* Ca3Pd4Sn13 (Pm-3n), slab: large: r²SCAN (remark: +0.85 eV on another face) r²SCAN adsorption energy difference ΔE_H − ΔE_CO 1.13 eV